Calculated properties

According to HSE06 hybrid DFT, Zn2(SeO3)Cl2 (P21/c) has a calculated Eg of 5.7 eV.
According to r2SCAN meta-GGA, monoclinic FeNiSi2 (P21, no. 4) has a ρ of 6.59 g/cc, a decomposition energy (negative if stable) of -12 meV/atom and a density of states at the Fermi level of 0.05 per eV per atom.
At the r2SCAN meta-GGA level, hexagonal Ni6Si2B (P-62m, no. 189) shows a formation energy from the elements of -0.5 eV per atom.
According to r2SCAN meta-GGA, orthorhombic NaLiPdS2 (Imm2, no. 44) has an effective hole mass mh* along the direction of largest mass of 4.13 m_0, a vertical energy spacing from the valence band edge to the next band below of 1.63 eV, a minimum direct CB1–CB2 splitting near the CBM of 2.83 eV, a smallest separation ΔE_min to the next band for near-edge hole states of 1.10 eV, a splitting between the spin-up and spin-down conduction band minima of 0.00 eV and a magnitude of the exchange splitting of the valence band edge of 0.00 eV.
At the HSE06 hybrid DFT level, tetragonal ordered Li2CuSb0.5As0.5 (I-42d, no. 122) shows a calculated direct gap Eg^dir of 1.20 eV and a calculated band gap including spin-orbit coupling of 0.99 eV.
At the DFT (PBEsol) level, tetragonal Ba5Mg30P7 (P4/mmm, no. 123) shows a calculated Eg of 0.0 eV.
According to r2SCAN meta-GGA, CsKLiGaF6 (P4/nmm) has a calculated Eg of 7.2 eV.
According to optB86b-vdW, CdSnI4 (R-3m) has a volume per atom of 38 A^3/atom.